α-Bi2O2(SeO3) was studied in r2SCAN, static, by perturbation theory, where its largest static d for like polarisations equals 2.09 pm/V and its powder-averaged static d equals 1.23 pm/V.
Within r2SCAN, static, by perturbation theory, orthorhombic ZnAlAsSe (space group Pmm2, orthorhombic) is found to have a largest static d for like polarisations of 44.06 pm/V and a powder-averaged static d of 24.62 pm/V.
tetragonal Zn4BeS5 (space group I-4m2, tetragonal) was studied in r2SCAN, static, by perturbation theory, where its largest static d for like polarisations equals 8.90 pm/V and its powder-averaged static d equals 6.51 pm/V.
Within r2SCAN, static, by perturbation theory, tetragonal Zn2SnSe4 (space group I-42m, tetragonal) is found to have a largest static d for like polarisations of 60.39 pm/V and a powder-averaged static d of 44.20 pm/V.
Within r2SCAN, static, by perturbation theory, trigonal C5N6 (space group P3221, trigonal) is found to have a largest static d for like polarisations of 0.82 pm/V and a powder-averaged static d of 0.566 pm/V.
rhombohedral RbCaCl3 (space group R-3c, rhombohedral) was studied in the static χ⁽²⁾, static, by perturbation theory, where its largest static d for like polarisations equals 0.00 pm/V and its powder-averaged static d equals 0.00 pm/V.
β-SeO2 (space group Pmc21, orthorhombic) was studied in r2SCAN, static, by perturbation theory, where its largest static d for like polarisations equals 9.16 pm/V and its powder-averaged static d equals 5.79 pm/V.
trigonal AlSiCN (space group P3m1, trigonal) was studied in r2SCAN, static, by perturbation theory, where its largest static d for like polarisations equals 4.93 pm/V and its powder-averaged static d equals 3.39 pm/V.